Calculated properties

Calculations on SbAuNiSn (P3m1) with PBEsol+DMFT yield a maximum long-time d-shell magnetic moment in the paramagnetic phase of 0.054 Bohr magnetons, a highest instantaneous on-site magnetic moment of the d electrons of 0.952 Bohr magnetons and a mass enhancement factor of 1.107.
Calculations on Hf2NbAg (P4/mmm) with PBEsol+DMFT yield a maximum long-time d-shell magnetic moment in the paramagnetic phase of 0.183 Bohr magnetons, a highest instantaneous on-site magnetic moment of the d electrons of 1.746 Bohr magnetons and a mass enhancement factor of 1.056.
Calculations on N2TiV (C2/m, no. 12) with PBEsol+DMFT yield a maximum long-time d-shell magnetic moment in the paramagnetic phase of 0.714 Bohr magnetons, a highest instantaneous on-site magnetic moment of the d electrons of 1.921 Bohr magnetons and a mass enhancement factor of 1.788.
With PBEsol+DMFT, we obtain for CoInSc2 (Cmmm, no. 65) a maximum long-time d-shell magnetic moment in the paramagnetic phase of 0.372 Bohr magnetons, a highest instantaneous on-site magnetic moment of the d electrons of 1.474 Bohr magnetons and a mass enhancement factor of 1.490.
Calculations on TiCd2Sn (P4/mmm) with PBEsol+DMFT yield a maximum long-time d-shell magnetic moment in the paramagnetic phase of 0.332 Bohr magnetons, a highest instantaneous on-site magnetic moment of the d electrons of 1.789 Bohr magnetons and a mass enhancement factor of 1.292.
Calculations on MoSe2 (Pnnm, no. 58) with PBEsol+DMFT yield a maximum long-time d-shell magnetic moment in the paramagnetic phase of 0.222 Bohr magnetons, a highest instantaneous on-site magnetic moment of the d electrons of 1.794 Bohr magnetons and a mass enhancement factor of 1.196.
With PBEsol+DMFT, we obtain for corundum-type V2O3 (R-3c) (+0.8% uniaxial strain along [0001]) a maximum long-time d-shell magnetic moment in the paramagnetic phase of 1.599 Bohr magnetons, a highest instantaneous on-site magnetic moment of the d electrons of 2.054 Bohr magnetons and a mass enhancement factor of 4.755.
With PBEsol+DMFT, we obtain for Ag2Bi3In4Ni2Sb (C2, no. 5) a maximum long-time d-shell magnetic moment in the paramagnetic phase of 0.069 Bohr magnetons, a highest instantaneous on-site magnetic moment of the d electrons of 0.972 Bohr magnetons and a mass enhancement factor of 1.153.
With PBEsol+DMFT, we obtain for YCrF6 (R-3) a maximum long-time d-shell magnetic moment in the paramagnetic phase of 2.931 Bohr magnetons and a highest instantaneous on-site magnetic moment of the d electrons of 3.014 Bohr magnetons.
With PBEsol+DMFT, we obtain for L12 Ni3Fe (Pm-3m) (+2.4% biaxial strain in the (001) plane) a maximum long-time d-shell magnetic moment in the paramagnetic phase of 2.584 Bohr magnetons and a highest instantaneous on-site magnetic moment of the d electrons of 2.785 Bohr magnetons.
Calculations on N3V4 (I4/mmm, no. 139) with PBEsol+DMFT yield a maximum long-time d-shell magnetic moment in the paramagnetic phase of 0.318 Bohr magnetons, a highest instantaneous on-site magnetic moment of the d electrons of 1.800 Bohr magnetons and a mass enhancement factor of 1.407.
With PBEsol+DMFT, we obtain for NbO4Ti (I-4m2, no. 119) a maximum long-time d-shell magnetic moment in the paramagnetic phase of 0.736 Bohr magnetons, a highest instantaneous on-site magnetic moment of the d electrons of 1.350 Bohr magnetons and a mass enhancement factor of 2.984.
Calculations on C2NV3 (Immm, no. 71) (biaxial ε∥ = +1%, (001) plane) with PBEsol+DMFT yield a maximum long-time d-shell magnetic moment in the paramagnetic phase of 0.203 Bohr magnetons, a highest instantaneous on-site magnetic moment of the d electrons of 1.749 Bohr magnetons and a mass enhancement factor of 1.291.
Calculations on inverse Heusler CoFe2Si (F-43m, no. 216) (biaxial ε∥ = -0.75%, (001) plane) with PBEsol+DMFT yield a maximum long-time d-shell magnetic moment in the paramagnetic phase of 2.407 Bohr magnetons and a highest instantaneous on-site magnetic moment of the d electrons of 2.651 Bohr magnetons.
Calculations on AsNbSbTa (Imm2, no. 44) with PBEsol+DMFT yield a maximum long-time d-shell magnetic moment in the paramagnetic phase of 0.000 Bohr magnetons, a highest instantaneous on-site magnetic moment of the d electrons of 1.751 Bohr magnetons and a mass enhancement factor of 1.056.
With PBEsol+DMFT, we obtain for Al2NbPt (P4/mmm, no. 123) a maximum long-time d-shell magnetic moment in the paramagnetic phase of 0.103 Bohr magnetons, a highest instantaneous on-site magnetic moment of the d electrons of 1.712 Bohr magnetons and a mass enhancement factor of 1.081.
Calculations on Ru2WZn (Fm-3m, no. 225) (at 5 GPa) with PBEsol+DMFT yield a maximum long-time d-shell magnetic moment in the paramagnetic phase of 0.000 Bohr magnetons, a highest instantaneous on-site magnetic moment of the d electrons of 1.458 Bohr magnetons and a mass enhancement factor of 1.065.
Calculations on Mn2InGa2 (Cmmm) with PBEsol+DMFT (remark: not the ground state) yield a maximum long-time d-shell magnetic moment in the paramagnetic phase of 2.940 Bohr magnetons and a highest instantaneous on-site magnetic moment of the d electrons of 3.228 Bohr magnetons.
With PBEsol+DMFT, we obtain for Nb2S3V (R32, no. 155) a maximum long-time d-shell magnetic moment in the paramagnetic phase of 0.756 Bohr magnetons, a highest instantaneous on-site magnetic moment of the d electrons of 2.061 Bohr magnetons and a mass enhancement factor of 1.438.
With PBEsol+DMFT, we obtain for Fe2O7Sb2 (C2/m, no. 12) (remark: not the ground state) a maximum long-time d-shell magnetic moment in the paramagnetic phase of 3.855 Bohr magnetons and a highest instantaneous on-site magnetic moment of the d electrons of 3.884 Bohr magnetons.
With PBEsol+DMFT, we obtain for D019 Fe3Sn (uniaxially strained by +1% along [1-100]) a maximum long-time d-shell magnetic moment in the paramagnetic phase of 1.912 Bohr magnetons, a highest instantaneous on-site magnetic moment of the d electrons of 2.396 Bohr magnetons and a mass enhancement factor of 5.140.
Calculations on CdCo2Pt8Zn (I4/mmm, no. 139) (at 10 GPa) with PBEsol+DMFT yield a maximum long-time d-shell magnetic moment in the paramagnetic phase of 1.530 Bohr magnetons, a highest instantaneous on-site magnetic moment of the d electrons of 1.908 Bohr magnetons and a mass enhancement factor of 2.686.
With PBEsol+DMFT, we obtain for Ca2MnNi2 (C2/m, no. 12) a maximum long-time d-shell magnetic moment in the paramagnetic phase of 3.432 Bohr magnetons and a highest instantaneous on-site magnetic moment of the d electrons of 3.567 Bohr magnetons.
With PBEsol+DMFT, we obtain for Al3IrTi2 (R-3m, no. 166) a maximum long-time d-shell magnetic moment in the paramagnetic phase of 0.248 Bohr magnetons, a highest instantaneous on-site magnetic moment of the d electrons of 1.639 Bohr magnetons and a mass enhancement factor of 1.200.
With PBEsol+DMFT, we obtain for CaCoH6Li (F-43m, no. 216) (biaxial ε∥ = -2%, (110) plane) a maximum long-time d-shell magnetic moment in the paramagnetic phase of 0.026 Bohr magnetons and a highest instantaneous on-site magnetic moment of the d electrons of 1.182 Bohr magnetons.
With PBEsol+DMFT, we obtain for ordered Hf0.2Ti0.8Se2 (P-3m1, no. 164) a maximum long-time d-shell magnetic moment in the paramagnetic phase of 0.072 Bohr magnetons, a highest instantaneous on-site magnetic moment of the d electrons of 1.463 Bohr magnetons and a mass enhancement factor of 1.090.
Calculations on Li2MnScSe4 (P2/m, no. 10) with PBEsol+DMFT yield a maximum long-time d-shell magnetic moment in the paramagnetic phase of 4.013 Bohr magnetons and a highest instantaneous on-site magnetic moment of the d electrons of 4.126 Bohr magnetons.
Calculations on Te2Ti (P6_3mc, no. 186) with PBEsol+DMFT yield a maximum long-time d-shell magnetic moment in the paramagnetic phase of 0.133 Bohr magnetons, a highest instantaneous on-site magnetic moment of the d electrons of 1.536 Bohr magnetons and a mass enhancement factor of 1.165.
With PBEsol+DMFT, we obtain for CCrFe2Sn (P4/mmm, no. 123) (uniaxial [001] strain of +3%, laterally clamped) a maximum long-time d-shell magnetic moment in the paramagnetic phase of 1.349 Bohr magnetons, a highest instantaneous on-site magnetic moment of the d electrons of 2.409 Bohr magnetons and a mass enhancement factor of 3.412.
With PBEsol+DMFT, we obtain for S6SnTiZr (P3m1, no. 156) (uniaxially strained by +1% along [11-20]) a maximum long-time d-shell magnetic moment in the paramagnetic phase of 0.043 Bohr magnetons and a highest instantaneous on-site magnetic moment of the d electrons of 1.414 Bohr magnetons.
With PBEsol+DMFT, we obtain for BrCl5Rb2V2 (Amm2, no. 38) (remark: not the ground state) a maximum long-time d-shell magnetic moment in the paramagnetic phase of 2.914 Bohr magnetons and a highest instantaneous on-site magnetic moment of the d electrons of 3.007 Bohr magnetons.
Calculations on Ir3Ni2 (C2/m, no. 12) with PBEsol+DMFT yield a maximum long-time d-shell magnetic moment in the paramagnetic phase of 0.124 Bohr magnetons, a highest instantaneous on-site magnetic moment of the d electrons of 1.055 Bohr magnetons and a mass enhancement factor of 1.248.